Computed values

amorphous oxide with a metal composition of In:Ga:Zn = 3:1:1, O atom (bonded to 2 In and 1 Ga at 1.88 to 2.22 Å), quenched structure 4, no defects / HSE06 on r²SCAN geometries (remark: such values missed their lab check; a learned potential made the glass) / nuclear quadrupole coupling constant C_Q of ¹⁷O 3.15 MHz